Computed values

amorphous 3:1:1 indium-gallium-zinc oxide, O atom (neighbours Zn at 1.98 Å (which has 5 O), Zn at 2.12 Å (4 O), In at 2.14 Å (6 O), In at 2.23 Å (5 O); 3.48 Å from the defect) at an O vacancy holding one H (charge +1; as H on metal; the missing O was bonded to 2 In and 1 Zn; nearest metals In at 1.8 Å, Zn at 1.9 Å, In at 2.1 Å, In at 3.3 Å and Zn at 3.4 Å) / r²SCAN (remark: not checked against measurements; a learned potential made the glass; includes a lasting rearrangement of the glass; without the cell's charged background, about 0.2 eV higher per unit of positive charge; with the core hole its sign may differ) / initial-state O 1s binding energy relative to the average for oxygen in the defect-free film: 0.20 eV / initial-state O 1s core-level shift (CLS) from the same atom's binding energy in the pristine structure: 0.38 eV
amorphous 2:1:3 indium-gallium-zinc oxide, O atom (bonded to 1 In, 1 Ga and 1 Zn; 2.54 Å from the defect) at an O vacancy (charge 0; the missing O was bonded to 1 In, 1 Ga and 2 Zn; nearest metals Ga at 1.7 Å, In at 1.9 Å, Zn at 2.0 Å, Zn at 2.6 Å and Ga at 2.8 Å) / r²SCAN (remark: not checked against measurements; a learned potential made the glass; it may ionize in a larger cell; with the core hole its sign may differ) / initial-state O 1s binding energy relative to the average for oxygen in the defect-free film: -0.63 eV / initial-state O 1s core-level shift (CLS) from the same atom's binding energy in the pristine structure: 0.05 eV
InGaZnO$_4$ with an amorphous structure, O atom (bonded to 1 In, 1 Ga and 1 Zn; to 1 In, 2 Ga and 1 Zn without the defect; 3.60 Å from the defect) at interstitial H (charge -1; as a hydroxyl; nearest metals Ga at 2.5 Å, In at 2.7 Å, In at 2.9 Å, In at 2.9 Å and Zn at 3.0 Å) / r²SCAN (remark: not checked against measurements; a learned potential made the glass; it may ionize in a larger cell; metals trap two of the electrons, and in HSE06 such forms are almost never as stable as charge +1; includes a lasting rearrangement of the glass; without the cell's charged background, about 0.2 eV higher per unit of positive charge; with the core hole its sign may differ) / initial-state O 1s binding energy relative to the average for oxygen in the defect-free film: -0.27 eV / initial-state O 1s core-level shift (CLS) from the same atom's binding energy in the pristine structure: -0.07 eV
indium zinc oxide (amorphous, 1 In per 3 Zn), O atom (bonded to 2 In and 2 Zn; 2.92 Å from the defect) at an O vacancy holding two H (charge +2; as one H on metal and a hydroxyl; the missing O was bonded to 3 In and 1 Zn; nearest metals Zn at 2.1 Å, In at 2.1 Å, In at 2.2 Å, In at 2.7 Å and Zn at 2.8 Å) / r²SCAN (remark: not checked against measurements; a learned potential made the glass; without the cell's charged background, about 0.2 eV higher per unit of positive charge; with the core hole its sign may differ) / initial-state O 1s binding energy relative to the average for oxygen in the defect-free film: 0.35 eV / initial-state O 1s core-level shift (CLS) from the same atom's binding energy in the pristine structure: -0.10 eV
amorphous 5:1:3 indium-gallium-zinc oxide, O atom (bonded to 4 In; 3.72 Å from the defect) at an O vacancy (charge 0; the missing O was bonded to 2 In, 1 Ga and 1 Zn; nearest metals In at 1.6 Å, In at 2.0 Å, Zn at 2.5 Å, Ga at 2.8 Å and Zn at 3.6 Å) / r²SCAN (remark: not checked against measurements; a learned potential made the glass; with the core hole its sign may differ) / initial-state O 1s binding energy relative to the average for oxygen in the defect-free film: -0.33 eV / initial-state O 1s core-level shift (CLS) from the same atom's binding energy in the pristine structure: -0.01 eV
amorphous 2:2:1 indium-gallium-zinc oxide, O atom (bonded to 1 In, 1 Ga and 2 Zn; 3.51 Å from the defect) at interstitial H (charge -1; as H on metal; nearest metals Ga at 1.6 Å, Ga at 2.4 Å, Zn at 2.5 Å, Zn at 3.0 Å and In at 3.5 Å) / r²SCAN (remark: not checked against measurements; a learned potential made the glass; usually not the lowest form at this charge; includes a lasting rearrangement of the glass; without the cell's charged background, about 0.2 eV higher per unit of positive charge; with the core hole its sign may differ) / initial-state O 1s binding energy relative to the average for oxygen in the defect-free film: 0.65 eV / initial-state O 1s core-level shift (CLS) from the same atom's binding energy in the pristine structure: -0.18 eV
amorphous 4:2:3 indium-gallium-zinc oxide, O atom (bonded to 2 In, 1 Ga and 1 Zn; 3.07 Å from the defect) at an O vacancy holding two H (charge +2; as one H on metal and a hydroxyl; the missing O was bonded to 3 In; nearest metals In at 2.1 Å, In at 2.5 Å, Zn at 2.8 Å, In at 2.9 Å and Zn at 3.4 Å) / r²SCAN (remark: not checked against measurements; a learned potential made the glass; without the cell's charged background, about 0.2 eV higher per unit of positive charge; with the core hole its sign may differ) / initial-state O 1s binding energy relative to the average for oxygen in the defect-free film: 0.37 eV / initial-state O 1s core-level shift (CLS) from the same atom's binding energy in the pristine structure: 0.08 eV
amorphous In-Ga-Zn oxide (In:Ga:Zn = 1:1:4), O atom (bonded to 4 Zn; 2.53 Å from the defect) at an O vacancy holding one H (charge -1; as H on metal; the missing O was bonded to 4 Zn; nearest metals Zn at 1.5 Å, Zn at 1.7 Å, In at 2.1 Å, Zn at 2.7 Å and Zn at 3.3 Å) / r²SCAN (remark: not checked against measurements; a learned potential made the glass; it may ionize in a larger cell; metals trap two of the electrons, and in HSE06 such forms are almost never as stable as charge +1; without the cell's charged background, about 0.2 eV higher per unit of positive charge; with the core hole its sign may differ) / initial-state O 1s binding energy relative to the average for oxygen in the defect-free film: -0.24 eV / initial-state O 1s core-level shift (CLS) from the same atom's binding energy in the pristine structure: -0.21 eV
amorphous In-Ga oxide (In:Ga = 3:1), O atom (bonded to 3 In; 3.47 Å from the defect) at interstitial H (charge +1; as a hydroxyl; nearest metals In at 2.6 Å, In at 2.7 Å, In at 2.8 Å, Ga at 2.9 Å and In at 3.5 Å) / r²SCAN (remark: not checked against measurements; a learned potential made the glass; without the cell's charged background, about 0.2 eV higher per unit of positive charge; with the core hole its sign may differ) / initial-state O 1s binding energy relative to the average for oxygen in the defect-free film: -0.22 eV / initial-state O 1s core-level shift (CLS) from the same atom's binding energy in the pristine structure: 0.06 eV
amorphous 3:1:2 indium-gallium-zinc oxide, O atom (bonded to 2 In and 2 Zn; 3.40 Å from the defect) at an O vacancy (charge 0; the missing O was bonded to 2 In and 1 Ga; nearest metals In at 1.7 Å, In at 2.3 Å, Ga at 2.4 Å, Ga at 3.1 Å and Zn at 3.5 Å) / r²SCAN (remark: not checked against measurements; a learned potential made the glass; it may ionize in a larger cell; with the core hole its sign may differ) / initial-state O 1s binding energy relative to the average for oxygen in the defect-free film: -0.24 eV / initial-state O 1s core-level shift (CLS) from the same atom's binding energy in the pristine structure: -0.23 eV
amorphous In-Ga-Zn oxide (In:Ga:Zn = 4:1:1), O atom (bonded to 4 In; 2.42 Å from the defect) at an O vacancy holding one H (charge +1; as H on metal; the missing O was bonded to 4 In; nearest metals In at 2.0 Å, In at 2.3 Å, In at 2.6 Å, In at 2.6 Å and In at 3.5 Å) / r²SCAN (remark: not checked against measurements; a learned potential made the glass; without the cell's charged background, about 0.2 eV higher per unit of positive charge; with the core hole its sign may differ) / initial-state O 1s binding energy relative to the average for oxygen in the defect-free film: 0.17 eV / initial-state O 1s core-level shift (CLS) from the same atom's binding energy in the pristine structure: 0.34 eV
amorphous In-Ga-Zn oxide (In:Ga:Zn = 1:3:6), O atom (bonded to 1 Ga and 3 Zn; 2.34 Å from the defect) at interstitial H (charge -1; as a hydroxyl; nearest metals Zn at 2.4 Å, Ga at 2.4 Å, Zn at 2.6 Å, Ga at 2.9 Å and Zn at 3.2 Å) / r²SCAN (remark: not checked against measurements; a learned potential made the glass; it may ionize in a larger cell; metals trap two of the electrons, and in HSE06 such forms are almost never as stable as charge +1; without the cell's charged background, about 0.2 eV higher per unit of positive charge; with the core hole its sign may differ) / initial-state O 1s binding energy relative to the average for oxygen in the defect-free film: 0.38 eV / initial-state O 1s core-level shift (CLS) from the same atom's binding energy in the pristine structure: 0.00 eV
amorphous 2:1:1 indium-gallium-zinc oxide, O atom (bonded to 3 In; 2.70 Å from the defect) at interstitial H (charge -1; as H on metal; nearest metals In at 1.7 Å, In at 2.1 Å, Zn at 2.5 Å, In at 3.2 Å and In at 3.4 Å) / r²SCAN (remark: not checked against measurements; a learned potential made the glass; usually not the lowest form at this charge; includes a lasting rearrangement of the glass; without the cell's charged background, about 0.2 eV higher per unit of positive charge; with the core hole its sign may differ) / initial-state O 1s binding energy relative to the average for oxygen in the defect-free film: -0.46 eV / initial-state O 1s core-level shift (CLS) from the same atom's binding energy in the pristine structure: -0.10 eV
amorphous 5:1:6 indium-gallium-zinc oxide, O atom (bonded to 2 In and 2 Zn; to 1 In and 2 Zn without the defect; 3.79 Å from the defect) at an O vacancy holding one H (charge +1; as H on metal; the missing O was bonded to 2 In and 2 Zn; nearest metals Zn at 2.0 Å, In at 2.3 Å, Zn at 2.4 Å, In at 2.5 Å and Zn at 2.9 Å) / r²SCAN (remark: not checked against measurements; a learned potential made the glass; without the cell's charged background, about 0.2 eV higher per unit of positive charge; with the core hole its sign may differ) / initial-state O 1s binding energy relative to the average for oxygen in the defect-free film: 0.10 eV / initial-state O 1s core-level shift (CLS) from the same atom's binding energy in the pristine structure: 0.27 eV
amorphous 2:1:2 indium-gallium-zinc oxide, O atom (bonded to 2 In and 1 Zn; 3.91 Å from the defect) at interstitial H (charge +1; as a hydroxyl; nearest metals In at 2.5 Å, Zn at 2.7 Å, In at 2.8 Å, Ga at 2.9 Å and In at 3.1 Å) / r²SCAN (remark: not checked against measurements; a learned potential made the glass; without the cell's charged background, about 0.2 eV higher per unit of positive charge; with the core hole its sign may differ) / initial-state O 1s binding energy relative to the average for oxygen in the defect-free film: 0.08 eV / initial-state O 1s core-level shift (CLS) from the same atom's binding energy in the pristine structure: 0.08 eV
In$_2$O$_3$ with an amorphous structure, O atom (bonded to 4 In; 3.32 Å from the defect) at an O vacancy holding one H (charge +1; as H on metal; the missing O was bonded to 4 In; nearest metals In at 2.0 Å, In at 2.1 Å, In at 2.4 Å, In at 2.4 Å and In at 3.7 Å) / r²SCAN (remark: not checked against measurements; a learned potential made the glass; without the cell's charged background, about 0.2 eV higher per unit of positive charge; with the core hole its sign may differ) / initial-state O 1s binding energy relative to the average for oxygen in the defect-free film: 0.56 eV / initial-state O 1s core-level shift (CLS) from the same atom's binding energy in the pristine structure: -0.01 eV
indium gallium oxide (amorphous, 1 In per 5 Ga), O atom (of a hydroxyl; neighbours Ga at 1.87 Å (which has 5 O), In at 2.19 Å (5 O); H at 0.978 Å; 0.98 Å from the defect) at interstitial H (charge +1; as a hydroxyl; nearest metals Ga at 2.4 Å, Ga at 2.5 Å, In at 2.7 Å, Ga at 2.8 Å and Ga at 3.0 Å) / r²SCAN (remark: not checked against measurements; a learned potential made the glass; without the cell's charged background, about 0.2 eV higher per unit of positive charge; with the core hole its sign may differ) / initial-state O 1s binding energy relative to the average for oxygen in the defect-free film: 0.81 eV / initial-state O 1s core-level shift (CLS) from the same atom's binding energy in the pristine structure: 1.53 eV